When Rb2NaFeCl6 in Fm-3m is calculated with r2SCAN+rVV10, the density is 2.98 g/cm³, the energy above competing phases is -18 meV/atom and the cohesive energy is 3.43 eV/atom.
When Cs2AuTaS4 in C2 is calculated with r2SCAN+rVV10, the energy above competing phases is 25 meV/atom.
We ran HSE06 on NaHfTaWO8 in I-4 and found that its theoretical band gap is 4.7 eV.
When HgPdCl6 in R-3 is calculated with r2SCAN+rVV10, the bulk modulus is 39 GPa.